## trigonal cesium rubidium neptunium fluoride CsRbNpF6 in No. 163
HSE06 results
calculated band gap: 4.19 eV

## rhombohedral silver indium tin sulfide AgIn3Sn2S8 in No. 160
HSE06 results
calculated band gap: 0.20 eV